Simulation summary

crystal  system  theory  result
gas-phase reaction BH₂CH₃ + H₂ → BH₃ + CH₄  -  ωB97X-D3(BJ)  B-C distance (reacting bond in the first reactant) 1.56 Å; B-C Mayer bond order (reacting bond in the first reactant) 1.16; Hirshfeld charge on the B in the first reactant 0.18 e; H-H distance (reacting bond in the second reactant) 0.76 Å; H-H Mayer bond order (reacting bond in the second reactant) 1.00
product adduct in the gas-phase ligand-exchange reaction of W(CH₃)₆ with BH₃ to give WH(CH₃)₅ and BH₂CH₃  calculated as a singlet  ωB97X-D3(BJ)  B-C distance (bond that the reaction forms) 1.59 Å; B-C Mayer bond order (bond that the reaction forms) 1.19